Computed values

Formula & System & Theory & Remark & Mean Z* of Al [e] & Mean Z* of Zr [e] & Mean Z* of O [e] \\
\hline
tetragonal (P42/nmc) ZrO$_2$:Al with Al at a cation-site fraction of 12.5% and compensating V_O at an O-site fraction of 3.12% & epitaxially strained to the (111) plane of the polar phase at +2% biaxial strain, in its own lowest-energy orientation, single Zr$_{28}$Al$_4$O$_{62}$ SQS & r²SCAN+rVV10 & the tetragonal cell is distorted, and is tetragonal only on average & 3.21 & 5.26 & -2.58 \\